Calculated properties

- LaSn2Te4 (No. 63): r2SCAN+rVV10 bulk resistivity times mean free path along the axis where the product is largest 50.9 ×10⁻¹⁶ Ω m²